DFT results

Formula & Space group & Case & Functional & Remark & Result \\
\hline
SnPd2Ca & P6_3/mmc & neutral V_Ca defect, periodic cell with 32 atoms & r²SCAN+rVV10 & - & density of states N(E) averaged over approximately EF ± 0.4 eV 0.470 states/eV per atom \\
Pd5Ag4Zn & P4/mmm & (110) surface, 8.0 Å film & HSE12 & - & calculated bandgap energy 0.00 eV \\
AlB2P2As & C2 & (100)-oriented surface, slab thickness = 10.3 Å & r2SCAN & - & surface energy σ 1.29 J m-2 \\
Rh & - & neutral Rh_i defect, periodic cell with 27 atoms & r2SCAN & - & density of states N(E) averaged over approximately EF ± 0.4 eV 1.278 states/eV per atom \\
Sr8Te3Se3 & C2/m & - & HSE06 & doubtful: it includes the strain energy of another functional's geometry & mixing energy relative to Sr4Te3 and Sr4Se3 in the R-3m structure 22.09 meV per atom \\
SnCd2O4 & C2/m & neutral Cd_Sn defect, vs. pure elements, 28 atoms/cell & r2SCAN & doubtful: it includes the strain energy of another functional's geometry & formation enthalpy 5.05 eV \\
Y4RuNi3 & P4/mmm & neutral Ru-on-Ni antisite (site 1 of 2), 32-atom cell, from the pure elements & PET-OMat-S (machine-learned potential) & - & formation enthalpy 0.09 eV \\
CsH2SI & P21/m & Te substituting for I, 1 in 6 & PBEsol & - & total spin magnetic moment of the cell 1.002 μB; largest on-site spin moment 0.419 μB \\
Nb2TaKRb2O9 & P3m1 & - & PBEsol & - & direction-averaged optical dielectric constant 5.479; isotropically averaged refractive index n(λ → ∞) 2.341; double refraction (ne − no) -0.083 \\
wurtzite GaN & P63mc & V substituting for Ga, 1 in 24 & PBEsol & doubtful: two programs disagree under PBEsol & largest on-site spin moment 1.443 μB \\
WTa2S5Se & Cm & sheet, number of layers: 1 & HSE06+D3(BJ) & - & calculated bandgap energy 0.00 eV \\
GaIn2TeSe2 & Cm & sheet, number of layers: 1 & r²SCAN+D3(BJ) & doubtful & ionisation energy 5.73 eV \\
Hf2TaSe3Te3 & P3m1 & neutral Te interstitial, 36-atom cell & r²SCAN+D3(BJ) & doubtful: a reported test of magnetic order or of stability may not show what is said of it & density of states N(E) averaged over approximately EF ± 0.4 eV 0.274 states/eV per atom \\
PtRuHfSi2 & I-4m2 & (100)-oriented surface, slab thickness = 5.9 Å & r²SCAN+rVV10+SOC & - & work function φ 4.79 eV \\
Sr2ZnNBi & P2_1/m & (010)-oriented surface, slab thickness = 8.4 Å & HISS & doubtful: it includes the strain energy of another functional's geometry & surface energy σ 0.75 J m-2 \\
VOF & P41212 & neutral Li interstitial, 24-atom cell & PBEsol & - & density of states N(E) averaged over approximately EF ± 0.4 eV 0.551 states/eV per atom; DOS spin polarization near EF 99.97 %; total spin magnetic moment of the cell 17 μB; largest on-site spin moment 1.738 μB \\